Computed values

* Ba6SnO2 (space group C2/m): r2SCAN+rVV10 net spin moment with SOC 0.15 μB per formula unit